formula	symmetry	system	method	remark	average volume per atom [Å3/atom]
GeSiO4	I-4	+0.75% biaxial strain in the (001) plane	rigid-ion Morse (force field)	doubtful	18.9
VW2	Fmmm	-0.8% (001) biaxial strain	PBEsol	-	14.7
Tl3Br2I	P-6m2	+0.5% uniaxial strain along [0001]	PET-OMAD-S (machine-learned potential)	-	36.9
Ta2MoCo9	R-3m	uniaxially strained by +0.8% along [0001]	EAM (force field)	-	12.3